Computed values

the (0 0 1) Ca4Mg surface (space group I4/m, No. 87) (10.0 Å thin film) was studied in PBEsol, where its surface energy γ equals 0.6 J m-2.
A substitutional carbon impurity at the nitrogen site (site 2 of 8) in Hf3Zr4TiN8 (space group P3m1, No. 156) (dopant: C, 12.5%) was studied in HISS, where its density of states within about 0.4 eV of the Fermi energy equals 0.173 states/eV per atom.
A substitutional phosphorus impurity at the nitrogen site (next to 3 Hf and 3 Sc) in Sc5Hf3N8 (space group R-3m, No. 166) (substitution level 1/16) was studied in TM, where its density of states within about 0.4 eV of the Fermi energy equals 0.198 states/eV per atom.
Within r2SCAN+D3(BJ)-ATM, the (0 0 1) SnGe surface (space group P21, No. 4) (slab thickness 15.1 Å, H-passivated) is found to have an IP of 5.0 eV.
Within PBEsol, a substitutional cadmium impurity at the zinc site in BaCaZnS3 (space group Cmcm, No. 63) (substitution level 1/6) is found to have a substitution energy of 0.5 eV.
Within r2SCAN+SOC, a neutral Ca vacancy in CaPt2ZnSi (space group P4/nmm) (30-atom cell) is found to have a density of states within about 0.4 eV of the Fermi energy of 0.419 states/eV per atom.
A neutral platinum-on-silicon antisite defect (9-fold site) in Pt2NiSi4 (space group R-3m, No. 166) (28-atom host supercell) was studied in BEEF-vdW, where its density of states within about 0.4 eV of the Fermi energy equals 0.376 states/eV per atom.
Within PBEsol, a slab cut parallel to the (110) plane of TiCo2Si (about 8 Å thick, with rhodium in place of the outermost cobalt) is found to have an electron spin polarization in an energy window around EF of 11.50 %.
melilite-type Ba2MgGe2O7 was studied in r2SCAN, where its formation energy per atom equals -2.6 eV per atom.
Within PBEsol, a neutral carbon interstitial in Zr5N5O2 (space group C2/m, No. 12) (36-atom host supercell) is found to have a density of states within about 0.4 eV of the Fermi energy of 0.093 states/eV per atom.
Cu substituting for Pt in Mg6PtGa2 (space group P-62m) (16.7% Cu) was studied in LDA, where its density of states within about 0.4 eV of the Fermi energy equals 0.348 states/eV per atom.
Within optB88-vdW, Ti5Cu (space group Cmmm, No. 65) is found to have a density of states within about 0.4 eV of the Fermi energy of 1.514 states/eV per atom.
A neutral titanium-site vacancy (site 1 of 2) in Ti3CoS6 (space group R-3, No. 148) (30-atom host supercell) was studied in PBEsol+DMFT (remark: doubtful: the result may owe much to the strain of another method's geometry), where its maximum dynamically screened moment of a d shell in the paramagnetic state equals 1.285 Bohr magnetons and its maximum short-time (τ = 0) d-shell moment equals 1.726 Bohr magnetons.
Mo2STe3 (space group Pmn21) was studied in HSE06, where its calculated electronic band gap equals 1.1 eV.
A substitutional mercury impurity at the silver site in Sr4PtAg (space group P4/mmm, No. 123) (substitution level 1/4) was studied in PET-OMat-S (machine-learned potential), where its substitution energy equals -0.4 eV.
A neutral selenium-on-molybdenum antisite defect (next to 3 S and 3 Te) in Mo2S2SeTe (space group P3m1, No. 156) (24-atom supercell, referenced to the pure elements) was studied in rev-vdW-DF2, where its ΔEf equals 4.4 eV.